First-principles data

| Crystal | System | Theory | Remark | r(Si-H) at charge +1 [Å] | Harmonic Si–H stretching wavenumber in charge state +1 [cm⁻¹] | Anharmonic ν(Si-H), q = +1 [cm⁻¹] | Harmonic Si-D stretching-mode wavenumber in the +1 charge state [cm⁻¹] | Anharmonic Si-D stretch wavenumber at charge state +1 [cm⁻¹] |
|---|---|---|---|---|---|---|---|---|
| S replacing one Si atom near the interface of the Si₄O₅N₂/Si(001) stack after H addition | 2.9 Å into the Si from interface 1 | r2SCAN | one site in one model; this method missed its lab check | 1.479 | 2217 | 2137 | 1595 | 1554 |